Calculated properties

amorphous indium gallium zinc oxide with an atomic ratio of In:Ga:Zn = 2:1:1, Zn atom (bonded to 4 O; 3.64 Å from the defect) at an O vacancy holding one H (charge -1; as H on metal; the missing O was bonded to 1 In, 1 Ga and 1 Zn; nearest metals Zn at 1.5 Å, Ga at 1.8 Å, In at 2.0 Å, Ga at 2.7 Å and Zn at 3.5 Å) / r2SCAN (remark: not checked against measurements; a learned potential made the glass; the structure isn't a minimum in HSE06; it may ionize in a larger cell; metals trap two of the electrons, and in HSE06 such forms are almost never as stable as charge +1; without the cell's charged background, about 0.2 eV higher per unit of positive charge; with the core hole its sign may differ) / initial-state Zn 1s binding-energy shift (relative to its element's mean in the defect-free film): -0.18 eV / initial-state Zn 1s binding-energy shift (relative to the same atom without the defect): -0.02 eV
melt-quenched amorphous InGaZnO4 (quench rate 3 K/ps), O atom (bonded to 1 In, 1 Ga and 1 Zn; 3.79 Å from the defect) at interstitial H (charge -1; as a hydroxyl; nearest metals Ga at 2.4 Å, Ga at 2.4 Å, Zn at 2.6 Å, Ga at 3.2 Å and Ga at 3.3 Å) / r2SCAN (remark: such values missed their lab check; a learned potential made the glass; it may ionize in a larger cell; metals trap two of the electrons, and in HSE06 such forms are almost never as stable as charge +1) / quadrupole coupling C_Q of ¹⁷O: 4.98 MHz / field-gradient asymmetry η: 0.65
beta-Si3N4 [P6_3/m], Ag(Si) center, charge 0, spin 3/2, about Cs symmetry, nucleus: Si with 4 N at 1.67 to 1.75 Å, 3.61 Å from the atom with the most spin, mean of 2 alike / r²SCAN on HSE06 geometries (remark: the isotropic part lacks core polarization) / isotropic ²⁹Si hyperfine coupling a: 3.71 MHz / axial ²⁹Si hyperfine coupling b (A∥ = a + 2b): 0.23 MHz
ferroelectric o-phase (Pca21) Hf0.5Zr0.5O2 (001) layer between two grounded O-terminated RuO2 (100) contacts, 8 cation planes thick, ordered alloy, rutile RuO2 strained to fit the film, abrupt single-domain model, polarization counted from cubic fluorite, with 1/2 O added for each outermost cation at its top interface, polarized toward the top interface / RPBE on r²SCAN+rVV10 geometries (remark: not checked against measurements) / out-of-plane electric field in the film (negative if it opposes the polarization): 2.5 MV/cm
surface reaction Rh(CH2CHCH2)(CO)2(ads) + O(ads) → Rh(CH2CHCH)(CO)2(ads) + OH(ads) on Rh(211) bearing 7.5 preadsorbed O per nm², 1.07 nm² surface supercell / RPBE//rev-vdW-DF2 (remark: the layer rearranges into a higher form than its reference, and a lower one may exist; it binds differently on the clean surface) / energy of the transition state less that on the clean surface, both relative to the gas: 2.65 eV
IrSi [Pnma], Pt(i) diffusion, lattice constants ordered as b < a < c / optB86b-vdW on r²SCAN geometries (remark: not checked against measurements) / migration barrier (along [010]): 1.72 eV / migration barrier (in all three dimensions): 2.41 eV / solution energy at the highest saddle (against bulk Pt): 3.32 eV / energy of the true interstitial above the lowest form, where it takes a host atom's site: 0.55 eV / migration barrier as a true interstitial, never resting on a host atom's site: 1.49 eV
AlN(0001), with three F for every four top Al atoms, Al atom (bonded to 2 C and Cl, and to F of the surface) of intact adsorbed AlMe2Cl, coverage 1.00 per nm² / HSE06 ΔSCF on r²SCAN+rVV10 geometries (remark: not checked against measurements; the slab has an unscreened polarization field; at best metastable, as a reacted form is lower; a bond of the surface opens) / core-level Al 2p3/2 binding-energy shift (relative to Al bonded to 2 C and Cl in gaseous AlMe2Cl): 0.75 eV
the reaction cyclo[CCCH2CH2CH(O)CCHCH]* → CHCHCCH(O)CH2CH2CC* on Ir(100) / r²SCAN+rVV10//rev-vdW-DF2 (remark: the same calculation in rev-vdW-DF2 missed its lab check) / activation barrier from the adsorbed reactant: 0.82 eV
SiH(CH3)3* → Si(CH3)3* + H* on Mo(110) precovered with 2.9 (CH3)3CN/nm², 1.75 nm² surface supercell / rev-vdW-DF2 (remark: the saddle is mainly another motion than the bond's breaking) / Si-H distance in the transition state (breaking bond): 1.59 Å / magnitude of the transition state's imaginary frequency (rigid slab): 74 cm-1 / net Bader charge on the adsorbate in the transition state: -0.19 e / zero-point correction to the forward barrier: -0.04 eV
clean Si(001)-(2×1) under +3.0% biaxial strain, reaction S (adatom) + Si (top layer) → S (top layer) + Si (adatom) (an adatom's exchange into the top layer), surface cell area 2.51 nm² / RPBE//r²SCAN+rVV10 (remark: not checked against measurements; a bare dimer is flat rather than buckled in some state; on this stretched face a flat dimer may be lower) / reaction energy: 1.20 eV / reaction energy (to the product, at the best site found): 0.88 eV
amorphous Ga-Zn oxide (Ga:Zn = 2:1), Ga atom (bonded to 4 O; 3.18 Å from the defect) at interstitial H (charge -1; as H on metal; nearest metals Ga at 1.6 Å, Zn at 1.8 Å, Ga at 2.9 Å, Ga at 3.2 Å and Zn at 3.2 Å) / LAK on r²SCAN geometries (remark: such values missed their lab check; a learned potential made the glass; usually not the lowest form at this charge) / quadrupole coupling C_Q of ⁷¹Ga: 11.8 MHz
amorphous indium gallium zinc oxide with an atomic ratio of In:Ga:Zn = 1:1:2, Ga atom (bonded to 4 O; 3.38 Å from the defect) at an O vacancy holding one H (charge -1; as H on metal; the missing O was bonded to 2 Ga and 1 Zn; nearest metals Ga at 1.5 Å, Ga at 1.7 Å, Zn at 2.1 Å, Zn at 3.2 Å and Zn at 3.4 Å) / LAK on r²SCAN geometries (remark: such values missed their lab check; a learned potential made the glass; metals trap two of the electrons, and in HSE06 such forms are almost never as stable as charge +1) / quadrupole coupling C_Q of ⁷¹Ga: 7.2 MHz
reaction NiCl2* → NiCl* + Cl* on Ni-terminated δ-Ni2Si(100) (axes b < a < c) precovered with 5.7 Cl per nm², 1.05 nm² surface supercell / optB88-vdW//rev-vdW-DF2 (remark: this method puts whole depositions too far uphill; an adsorbed state may be short-lived; it may split as it lands) / reaction energy (each species adsorbed separately): -0.11 eV
the reaction Nb(CH3)3Cl2* + Si* → Nb(CH3)3Cl* + SiCl* on Si-terminated NbSi2(10-12) precovered with 13.7 Si per nm², 1.53 nm² cell / r²SCAN+rVV10//rev-vdW-DF2 (remark: the same calculation in rev-vdW-DF2 missed its lab check on clean surfaces' barriers; an adsorbed state may be short-lived; a ligand has nearly left the adsorbed molecule; the surface itself rearranges; the layer has a lower arrangement that the search missed) / activation barrier from the separately adsorbed reactants: 0.92 eV
NH3* + Br* → NH2* + HBr* step on Al-terminated ZrAl3(110) with the D0₂₃ structure / harmonic transition-state theory on optB88-vdW//rev-vdW-DF2 (remark: the same calculation in rev-vdW-DF2 missed its lab check on barriers) / log10 of the forward rate constant in s⁻¹ (200 °C, per site at unit coverages): -3.3 / log10 of the forward rate constant in s⁻¹ (300 °C, per site at unit coverages): -0.6 / log10 of the forward rate constant in s⁻¹ (400 °C, per site at unit coverages): 1.2 / log10 of the backward rate constant in s⁻¹ (300 °C, per site at unit coverages): 7.5
monoclinic HfO2 [P2_1/c], nearest-neighbor Y(Hf)–C(O) pair, charge 0, spin 1/2, on the O site with 3 Hf at a mean 2.08 Å, about C1 symmetry, nucleus: Hf with 6 O at 2.07 to 2.27 Å and 1 C at 2.23 Å, 2.23 Å from the atom with the most spin / PBEsol on HSE06 geometries / net spin on the atom (in its Voronoi cell): 0.019 electrons
amorphous In-Ga oxide (In:Ga = 1:1), O atom (bonded to 1 In and 2 Ga; 3.84 Å from the defect) at an O vacancy holding one H (charge -1; as H on metal; the missing O was bonded to 2 In and 1 Ga; nearest metals Ga at 1.9 Å, In at 2.3 Å, In at 2.5 Å, In at 3.6 Å and Ga at 3.7 Å) / LAK on r²SCAN geometries (remark: such values missed their lab check; a learned potential made the glass; it may ionize in a larger cell; metals trap two of the electrons, and in HSE06 such forms are almost never as stable as charge +1) / quadrupole coupling C_Q of ¹⁷O: 4.18 MHz
ordered Hf0.5Zr0.5O2 [P2_1], Au(i) center, atomically ordered alloy / HSE06 (remark: this charge state isn't settled) / distance from the Au atom to its nearest neighbour, Zr (charge -3): 2.43 Å
clean rutile GeO2(110), ordered monolayer of the carboxylic acid C11H5F17O2 (R-COOH → RCOO* + H*, R = 1H,1H,2H,2H-perfluorodecyl, H* on a surface anion), coverage 3.74 molecules nm⁻², 2 per surface cell / rev-vdW-DF2 (remark: this kind of calculation missed its lab check; sensitive to the slab's thickness; such tilts were far too large) / mean tilt of the tails from the surface normal: 11 degrees
atomic H adsorbed on Al/Sc-terminated Al3Sc(111) precovered with 2.5 Me-amd per nm², 2.03 nm² cell, Me-amd: N,N'-dimethylacetamidinate / rev-vdW-DF2 / net Bader charge on the adsorbate: -0.81 e / work function change on adsorption: 0.00 eV / highest harmonic wavenumber of the adsorbate: 1072 cm-1
diamond cubic Si [Fd-3m], nearest-neighbor Cu(i)–Sn(Si) pair, charge 0, spin 1/2, about C2v symmetry, nucleus: Si with 4 Si at 2.35 to 2.36 Å, 4.8 Å from the atom with the most spin, mean of 2 alike / PBEsol on HSE06 geometries (remark: probably depends on the cell's size) / net spin on the atom (in its Voronoi cell): 0.028 electrons
amorphous indium gallium zinc oxide with an atomic ratio of In:Ga:Zn = 5:1:3, O atom (bonded to 3 In and 1 Zn at 2.00 to 2.37 Å), undefected host, quenched structure no. 5 / r2SCAN (remark: such values missed their lab check; a learned potential made the glass) / quadrupole coupling C_Q of ¹⁷O: 1.23 MHz / field-gradient asymmetry η: 0.40
GaSb (F-43m) with C on 1.56% of the Ga sites (2.7×10²⁰ cm⁻³), periodic array of neutral dopants, at the undoped r2SCAN+rVV10 lattice, no spin-orbit coupling / TASK on r²SCAN geometries (remark: not checked against measurements) / calculated mean energy of the impurity band in the gap (above the valence band edge): 0.60 eV / calculated bottom of the impurity band in the gap (above the valence band edge): 0.07 eV / calculated top of the impurity band in the gap (above the valence band edge): 0.73 eV / filling of the impurity band in the gap: 50 % / share on C of the impurity band in the gap: 13 % / share on C's neighbors of the impurity band in the gap: 38 %
alpha-Al2O3 [R-3c], C on Al's site next to Zn on Al's site, charge +3, spin 3/2, about C3 symmetry, nucleus: C with 3 O at 1.29 Å, part of the defect, 2.86 Å from the atom with the most spin / HSE06 (remark: a state with opposed spins is lower; the ground state is unsure) / isotropic ¹³C hyperfine coupling a: 0.13 MHz / axial ¹³C hyperfine coupling b (A∥ = a + 2b): 0.29 MHz / net spin on the atom (in its Voronoi cell): 0.002 electrons